Computed values

HISS run on an O vacancy with added S near the interface of amorphous SiO2 on amorphous InGaZnO4 (model 2), 0.5 Å into the amorphous InGaZnO4 from interface 1 (remark: one site in one model; includes a wider rearrangement of the stack; an unsure charge correction; the same calculation in HSE06 missed its lab check) finished: transition level above valence band of amorphous InGaZnO4 (+3/+2) = 1.40 eV
HSE06 hybrid DFT run on interstitial O near the interface of amorphous Al2O3 on amorphous InGaZnO4, 2.3 Å into the amorphous InGaZnO4 from interface 1, bonded to 2 O at charge +2, bonded to 2 Ga + 1 Zn at charge -2 (remark: one site in one model; the glass itself may hold the carrier; includes a wider rearrangement of the stack; the defect moves or rebonds away from this site; not converged with the cell's size; this method missed its lab check) finished: transition level above valence band of amorphous InGaZnO4 (0/-2) = 1.72 eV, transition level below conduction band of amorphous InGaZnO4 (0/-2) = 0.90 eV, transition level above valence band of amorphous Al2O3 (0/-2) = 1.31 eV, transition level below conduction band of amorphous Al2O3 (0/-2) = 4.13 eV